Simulation summary

ZnInGaO4 [R3m], Al-for-Zn substitution (Al_Zn), single-mode RTA at T = 300 K, ordered approximant, net defect charge +1 e, 1×10²⁶ defects/m³, e-ph scattering omitted by PBEsol (partly with r²SCAN force constants) + T-matrix and Boltzmann transport (remark: the same calculation in r2SCAN missed its lab check on dopants that give free carriers; the defect's scattering is probably a little low; the real, disordered material conducts heat much less well) => MFP below which phonons contribute 50% of the lattice thermal conductivity 200 nm